DFT results

anatase-type ZrO2 (I41/amd), (101) surface by DFT-r2SCAN → surface energy σ 0.97 J m-2; vs measured: ZrO2 (monoclinic, P21/c): mean surface energy = 2.9 J/m² (surface enthalpy, hydrated surface, averaged over facets, calorimetry on nanoparticles)